Calculated properties

| compound | symmetry | case | theory | remark | result |
|---|---|---|---|---|---|
| α-Ga2O3 | R-3c | Fe on Ga's site, neutral, 5 unpaired electrons, 1e20 defects/cm³ | PBEsol (partly with r2SCAN force constants) + T-matrix and Boltzmann transport | the same calculation in r2SCAN missed its lab check; leaves out scattering by the defect's spin or reorientation | mode-averaged phonon scattering rate at 1.5 THz due solely to defect-induced mass disorder 0.011 ns⁻¹; mode-averaged phonon scattering rate at 2 THz due solely to defect-induced mass disorder 0.039 ns⁻¹; mode-averaged phonon scattering rate at 3 THz due solely to defect-induced mass disorder 0.28 ns⁻¹; mode-averaged phonon scattering rate at 4 THz due solely to defect-induced mass disorder 2.0 ns⁻¹; mode-averaged phonon scattering rate at 6 THz due solely to defect-induced mass disorder 4.5 ns⁻¹; mode-averaged phonon scattering rate at 8 THz due solely to defect-induced mass disorder 6.1 ns⁻¹ |
| zinc-blende silicon carbide | - | cadmium replacing silicon (Cd_Si), defect conc. 1E20/cm3, q = +1, 3 unpaired e⁻, excl. free-carrier scattering | PBEsol (partly with r2SCAN force constants) + T-matrix and Boltzmann transport | the same calculation in r2SCAN missed its lab check on dopants that give free carriers; leaves out scattering by the defect's spin or reorientation; from a small supercell, whose images affect the defect strongly; sensitive to a small gap between the defect's levels | mode-averaged phonon scattering rate at 2 THz due solely to defect-induced mass disorder 0.89 ns⁻¹; mode-averaged phonon scattering rate at 3 THz due solely to defect-induced mass disorder 7.3 ns⁻¹; mode-averaged phonon scattering rate at 4 THz due solely to defect-induced mass disorder 56 ns⁻¹; mode-averaged phonon scattering rate at 6 THz due solely to defect-induced mass disorder 260 ns⁻¹; mode-averaged phonon scattering rate at 8 THz due solely to defect-induced mass disorder 76 ns⁻¹; mode-averaged phonon scattering rate at 12 THz due solely to defect-induced mass disorder 61 ns⁻¹ |
| corundum (alumina) | - | tungsten replacing aluminum (W_Al), defect charge +3, concentration 1e20 cm⁻³, carrier-phonon scattering not included | PBEsol (partly with r2SCAN force constants) + T-matrix and Boltzmann transport | the same calculation in r2SCAN missed its lab check on dopants that give free carriers | mode-averaged phonon scattering rate at 2 THz due solely to defect-induced mass disorder 5.0 ns⁻¹; mode-averaged phonon scattering rate at 3 THz due solely to defect-induced mass disorder 90 ns⁻¹; mode-averaged phonon scattering rate at 4 THz due solely to defect-induced mass disorder 510 ns⁻¹; mode-averaged phonon scattering rate at 6 THz due solely to defect-induced mass disorder 76 ns⁻¹; mode-averaged phonon scattering rate at 8 THz due solely to defect-induced mass disorder 66 ns⁻¹; mode-averaged phonon scattering rate at 12 THz due solely to defect-induced mass disorder 39 ns⁻¹ |
| zinc-blende AlP | F-43m | F on P's site, neutral, F relaxed off the site, like an interstitial beside a vacancy, 1e20 defects/cm³ | HSE06 (partly with r2SCAN force constants) + T-matrix and Boltzmann transport | the same calculation in r2SCAN missed its lab check | mode-averaged phonon scattering rate at 1 THz due solely to defect-induced mass disorder 0.0065 ns⁻¹; mode-averaged phonon scattering rate at 1.5 THz due solely to defect-induced mass disorder 0.035 ns⁻¹; mode-averaged phonon scattering rate at 2 THz due solely to defect-induced mass disorder 0.12 ns⁻¹; mode-averaged phonon scattering rate at 3 THz due solely to defect-induced mass disorder 0.84 ns⁻¹; mode-averaged phonon scattering rate at 4 THz due solely to defect-induced mass disorder 4.1 ns⁻¹; mode-averaged phonon scattering rate at 6 THz due solely to defect-induced mass disorder 9.4 ns⁻¹ |